First-principles data

Task: estimate the HSE06 result for an O vacancy holding two H in amorphous Ga-Zn oxide (Ga:Zn = 5:1) (remark: a learned potential made the glass; not checked against measurements).
Answer: σ over sites of the H insertion energy per atom, from H₂ gas into the vacancy, empty charge state 0, filled charge state 0, EF = CBM 0.30 eV and σ over sites of the H insertion energy per atom, from H₂ gas into the vacancy, empty charge state +2, filled charge state 0, EF = CBM 0.31 eV

Task: estimate the HSE06 result for an O vacancy holding two H in amorphous In-Zn oxide (In:Zn = 5:1) (remark: a learned potential made the glass; not checked against measurements).
Answer: σ over sites of the H insertion energy per atom, from H₂ gas into the vacancy, empty charge state +2, filled charge state 0, EF = CBM 0.24 eV and σ over sites of the H insertion energy per atom, from H₂ gas into the vacancy, empty charge state 0, filled charge state 0, EF = CBM 0.55 eV

Q: What does HISS give for hydrogen-occupied oxygen vacancy (one H) in a-In-Ga-Zn-O, metal atomic ratio In:Ga:Zn = 10:1:1 (remark: a learned potential made the glass; not checked against measurements)?
A: The σ over sites of the H insertion energy per atom, from H₂ gas into the vacancy, empty charge state 0, filled charge state +1, EF = CBM is 0.42 eV and the σ over sites of the H insertion energy per atom, from H₂ gas into the vacancy, empty charge state +2, filled charge state +1, EF = CBM is 0.37 eV.

Q: What does HSE06 give for an O vacancy binding two H atoms in amorphous In-Ga-Zn-O (In:Ga:Zn = 5:1:6) (remark: a learned potential made the glass; not checked against measurements)?
A: The σ over sites of the H insertion energy per atom, from H₂ gas into the vacancy, empty charge state 0, filled charge state 0, EF = CBM is 0.20 eV and the σ over sites of the H insertion energy per atom, from H₂ gas into the vacancy, empty charge state +2, filled charge state 0, EF = CBM is 0.17 eV.

Q: What does HSE06 give for an O vacancy holding two H in amorphous In-Ga-Zn oxide (In:Ga:Zn = 2:3:1) (remark: a learned potential made the glass; not checked against measurements)?
A: The σ over sites of the H insertion energy per atom, from H₂ gas into the vacancy, empty charge state 0, filled charge state 0, EF = CBM is 0.18 eV and the σ over sites of the H insertion energy per atom, from H₂ gas into the vacancy, empty charge state +2, filled charge state 0, EF = CBM is 0.43 eV.

Q: What does DD-PBE0 give for hydrogen-occupied oxygen vacancy (one H) in a-In-Ga-Zn-O, metal atomic ratio In:Ga:Zn = 1:1:2 (remark: a learned potential made the glass; not checked against measurements)?
A: The σ over sites of the H insertion energy per atom, from H₂ gas into the vacancy, empty charge state 0, filled charge state +1, EF = CBM is 0.35 eV and the σ over sites of the H insertion energy per atom, from H₂ gas into the vacancy, empty charge state +2, filled charge state +1, EF = CBM is 0.48 eV.

Task: estimate the HISS result for a single H atom trapped in an O vacancy in low-density amorphous InGaZnO₄ (5.53 g cm⁻³) (remark: a learned potential made the glass; not checked against measurements).
Answer: σ over sites of the H insertion energy per atom, from H₂ gas into the vacancy, empty charge state 0, filled charge state +1, EF = CBM 0.45 eV and σ over sites of the H insertion energy per atom, from H₂ gas into the vacancy, empty charge state +2, filled charge state +1, EF = CBM 0.47 eV

Task: estimate the r²SCAN result for an O vacancy binding two H atoms in amorphous In-Ga-Zn-O (In:Ga:Zn = 2:1:2) (remark: a learned potential made the glass; not checked against measurements).
Answer: σ over sites of the H insertion energy per atom, from H₂ gas into the vacancy, empty charge state 0, filled charge state 0, EF = CBM 0.19 eV and σ over sites of the H insertion energy per atom, from H₂ gas into the vacancy, empty charge state +2, filled charge state 0, EF = CBM 0.28 eV

Q: What does HSE06 give for one H trapped in an O vacancy in amorphous Ga₂O₃ (remark: a learned potential made the glass; not checked against measurements)?
A: The σ over sites of the H insertion energy per atom, from H₂ gas into the vacancy, empty charge state 0, filled charge state +1, EF = CBM is 0.33 eV and the σ over sites of the H insertion energy per atom, from H₂ gas into the vacancy, empty charge state +2, filled charge state +1, EF = CBM is 0.49 eV.

Q: What does HSE06 (relaxed in HSE06) give for a single H trapped at an O vacancy in amorphous In–Ga–O with an In:Ga cation ratio of 1:2 (remark: a learned potential made the glass; not checked against measurements)?
A: The σ over sites of the H insertion energy per atom, from H₂ gas into the vacancy, empty charge state 0, filled charge state +1, EF = CBM is 0.36 eV and the σ over sites of the H insertion energy per atom, from H₂ gas into the vacancy, empty charge state +2, filled charge state +1, EF = CBM is 0.63 eV.

Q: What does HSE06 (relaxed in HSE06) give for an O vacancy binding two H atoms in amorphous In-Ga-Zn-O (In:Ga:Zn = 1:2:1) (remark: a learned potential made the glass; not checked against measurements)?
A: The σ over sites of the H insertion energy per atom, from H₂ gas into the vacancy, empty charge state 0, filled charge state 0, EF = CBM is 0.13 eV and the σ over sites of the H insertion energy per atom, from H₂ gas into the vacancy, empty charge state +2, filled charge state 0, EF = CBM is 0.27 eV.

Q: What does DD-PBE0 give for hydrogen-occupied oxygen vacancy (one H) in a-In-Ga-Zn-O, metal atomic ratio In:Ga:Zn = 3:1:1 (remark: a learned potential made the glass; not checked against measurements)?
A: The σ over sites of the H insertion energy per atom, from H₂ gas into the vacancy, empty charge state 0, filled charge state +1, EF = CBM is 0.43 eV and the σ over sites of the H insertion energy per atom, from H₂ gas into the vacancy, empty charge state +2, filled charge state +1, EF = CBM is 0.43 eV.

Q: What does HISS give for hydrogen-occupied oxygen vacancy (one H) in a-In-Ga-Zn-O, metal atomic ratio In:Ga:Zn = 2:1:3 (remark: a learned potential made the glass; not checked against measurements)?
A: The σ over sites of the H insertion energy per atom, from H₂ gas into the vacancy, empty charge state 0, filled charge state +1, EF = CBM is 0.47 eV and the σ over sites of the H insertion energy per atom, from H₂ gas into the vacancy, empty charge state +2, filled charge state +1, EF = CBM is 0.49 eV.

Q: What does HISS give for a single H trapped at an O vacancy in amorphous In–Ga–O with an In:Ga cation ratio of 2:1 (remark: a learned potential made the glass; not checked against measurements)?
A: The σ over sites of the H insertion energy per atom, from H₂ gas into the vacancy, empty charge state 0, filled charge state +1, EF = CBM is 0.28 eV and the σ over sites of the H insertion energy per atom, from H₂ gas into the vacancy, empty charge state +2, filled charge state +1, EF = CBM is 0.61 eV.

Q: What does HSE06 give for two H trapped at one O vacancy in amorphous Ga–Zn–O with an Ga:Zn cation ratio of 1:2 (remark: a learned potential made the glass; not checked against measurements)?
A: The σ over sites of the H insertion energy per atom, from H₂ gas into the vacancy, empty charge state 0, filled charge state 0, EF = CBM is 0.24 eV and the σ over sites of the H insertion energy per atom, from H₂ gas into the vacancy, empty charge state +2, filled charge state 0, EF = CBM is 0.31 eV.

Task: estimate the r²SCAN result for two H trapped at one O vacancy in amorphous Ga–Zn–O with an Ga:Zn cation ratio of 1:5 (remark: a learned potential made the glass; not checked against measurements).
Answer: σ over sites of the H insertion energy per atom, from H₂ gas into the vacancy, empty charge state 0, filled charge state 0, EF = CBM 0.27 eV and σ over sites of the H insertion energy per atom, from H₂ gas into the vacancy, empty charge state +2, filled charge state 0, EF = CBM 0.36 eV